At the r²SCAN+rVV10 level, the band of the symmetric C-H stretch of CH3 bonded to N (6 modes per cell) at the reacting site after the step Ge-O-H* + Hf(NMe2)4 → Ge-O-Hf(NMe2)3* + HNMe2 (earlier: GeCl4 binds at O-H and loses Cl as HCl, then H2O replaces the grafted group's Cl with OH, releasing HCl (three times)) on α-cristobalite SiO$_{2}$(101) with a single-silanol density of 4.9 nm⁻² (in-plane cell area of 1.6 nm²) (remark: not checked against measurements; the product may have lower forms) shows an infrared band strength per cell for out-of-plane polarisation of 160 km/mol.